crystal; space group; theory; result
LiAgPbBr4; Imma; r2SCAN+SOC; "valence spin splitting 0.00 meV; valence spin splitting coefficient α 0.00 eV Å; conduction spin splitting 0.00 meV; conduction spin splitting coefficient α 0.00 eV Å"
RbZn(HSeO3)2Cl; P2/c; r2SCAN+SOC; "valence spin splitting 0.00 meV; valence spin splitting coefficient α 0.00 eV Å; conduction spin splitting 0.00 meV; conduction spin splitting coefficient α 0.00 eV Å"
TlIBr; I4/mmm; r2SCAN+SOC; "valence spin splitting 0.00 meV; valence spin splitting coefficient α 0.00 eV Å; conduction spin splitting 0.00 meV; conduction spin splitting coefficient α 0.00 eV Å"
Ba2PtTiO6; Fm-3m; r2SCAN+SOC; "valence spin splitting 0.00 meV; valence spin splitting coefficient α 0.00 eV Å; conduction spin splitting 0.00 meV; conduction spin splitting coefficient α 0.00 eV Å"
PtRb2H4; P42/mnm, tetragonal; r2SCAN+SOC; "valence spin splitting 0.00 meV; valence spin splitting coefficient α 0.00 eV Å; conduction spin splitting 0.00 meV; conduction spin splitting coefficient α 0.00 eV Å"
Ca2SiO4; C2/c, monoclinic; r2SCAN+SOC; "valence spin splitting 0.00 meV; valence spin splitting coefficient α 0.00 eV Å; conduction spin splitting 0.00 meV; conduction spin splitting coefficient α 0.00 eV Å"
C20H24N4O6; P-1, triclinic; r2SCAN+SOC; "valence spin splitting 0.00 meV; valence spin splitting coefficient α 0.00 eV Å; conduction spin splitting 0.00 meV; conduction spin splitting coefficient α 0.00 eV Å"
LiRb4I5; R-3m, rhombohedral; r2SCAN+SOC; "valence spin splitting 0.00 meV; valence spin splitting coefficient α 0.00 eV Å; conduction spin splitting 0.00 meV; conduction spin splitting coefficient α 0.00 eV Å"
SnGe4Te4Se; R3m, rhombohedral; r2SCAN+SOC; "valence spin splitting 130 meV; conduction spin splitting 53 meV; conduction spin splitting coefficient α 1.2 eV Å"
Bi4ScPaCa2; P2/m, monoclinic; r2SCAN+SOC; "valence spin splitting 0.00 meV; valence spin splitting coefficient α 0.00 eV Å; conduction spin splitting 0.00 meV; conduction spin splitting coefficient α 0.00 eV Å"
Nb3LaBa3O12; R3m, rhombohedral; r2SCAN+SOC; "valence spin splitting 0.00 meV; conduction spin splitting 0.00 meV; conduction spin splitting coefficient α 0.09 eV Å"
Be4H7F; Pmn21, orthorhombic; r2SCAN+SOC; "valence spin splitting 0.00 meV; conduction spin splitting 0.00 meV"
La2GeBr2; P-3m1, trigonal; r2SCAN+SOC; "valence spin splitting 0.00 meV; valence spin splitting coefficient α 0.00 eV Å; conduction spin splitting 0.00 meV; conduction spin splitting coefficient α 0.00 eV Å"
BaLaCl5; C2/c; r2SCAN+SOC; "valence spin splitting 0.00 meV; valence spin splitting coefficient α 0.00 eV Å; conduction spin splitting 0.00 meV; conduction spin splitting coefficient α 0.00 eV Å"
PtC10N2H10Cl2; P-1, triclinic; r2SCAN+SOC; "valence spin splitting 0.00 meV; valence spin splitting coefficient α 0.00 eV Å; conduction spin splitting 0.00 meV; conduction spin splitting coefficient α 0.00 eV Å"
Rb5TlI6; C2/m; r2SCAN+SOC; "valence spin splitting 0.00 meV; valence spin splitting coefficient α 0.00 eV Å; conduction spin splitting 0.00 meV; conduction spin splitting coefficient α 0.00 eV Å"
BaSrNBr; R3m; r2SCAN+SOC; "valence spin splitting 48 meV; conduction spin splitting 0.00 meV"
In2Tl3RbBr6; C2/m, monoclinic; r2SCAN+SOC; "valence spin splitting 0.00 meV; valence spin splitting coefficient α 0.00 eV Å; conduction spin splitting 0.00 meV; conduction spin splitting coefficient α 0.00 eV Å"
Rb3YBi2S6; C2/m; r2SCAN+SOC; "valence spin splitting 0.00 meV; valence spin splitting coefficient α 0.00 eV Å; conduction spin splitting 0.00 meV; conduction spin splitting coefficient α 0.00 eV Å"
Na3Rb2I5; C2/m, monoclinic; r2SCAN+SOC; "valence spin splitting 0.00 meV; valence spin splitting coefficient α 0.00 eV Å; conduction spin splitting 0.00 meV; conduction spin splitting coefficient α 0.00 eV Å"
Ga3LaBaO7; Cmm2, orthorhombic; r2SCAN+SOC; "valence spin splitting 0.00 meV; conduction spin splitting 0.00 meV"
C14H12Cl6Si2; P-1, triclinic; r2SCAN+SOC; "valence spin splitting 0.00 meV; valence spin splitting coefficient α 0.00 eV Å; conduction spin splitting 0.00 meV; conduction spin splitting coefficient α 0.00 eV Å"
C8H14ClN3O4S; P21, monoclinic; r2SCAN+SOC; "valence spin splitting 0.00 meV; conduction spin splitting 0.00 meV"
BeRb2Se2; Ibam, orthorhombic; r2SCAN+SOC; "valence spin splitting 0.00 meV; valence spin splitting coefficient α 0.00 eV Å; conduction spin splitting 0.00 meV; conduction spin splitting coefficient α 0.00 eV Å"
Ga7InN8; Cm, monoclinic; r2SCAN+SOC; "valence spin splitting 0.00 meV; conduction spin splitting 0.00 meV"
GaRb3S3; C2/m, monoclinic; r2SCAN+SOC; "valence spin splitting 0.00 meV; valence spin splitting coefficient α 0.00 eV Å; conduction spin splitting 0.00 meV; conduction spin splitting coefficient α 0.00 eV Å"
Cs3ClF6; Immm, orthorhombic; r2SCAN+SOC; "valence spin splitting 0.00 meV; valence spin splitting coefficient α 0.00 eV Å; conduction spin splitting 0.00 meV; conduction spin splitting coefficient α 0.00 eV Å"
NaCaAs; F-43m; r2SCAN+SOC; "valence spin splitting 0.00 meV; conduction spin splitting 0.00 meV"
Sr3AlO4F; I4/mcm; r2SCAN+SOC; "valence spin splitting 0.00 meV; valence spin splitting coefficient α 0.00 eV Å; conduction spin splitting 0.00 meV; conduction spin splitting coefficient α 0.00 eV Å"
Pb2MgB2O6; C2/m, monoclinic; r2SCAN+SOC; "valence spin splitting 0.00 meV; valence spin splitting coefficient α 0.00 eV Å; conduction spin splitting 0.00 meV; conduction spin splitting coefficient α 0.00 eV Å"
C16H16BrNO5; P21, monoclinic; r2SCAN+SOC; "valence spin splitting 0.00 meV; conduction spin splitting 0.00 meV"
CsLaTiS4; P21/m; r2SCAN+SOC; "valence spin splitting 0.00 meV; valence spin splitting coefficient α 0.00 eV Å; conduction spin splitting 0.00 meV; conduction spin splitting coefficient α 0.00 eV Å"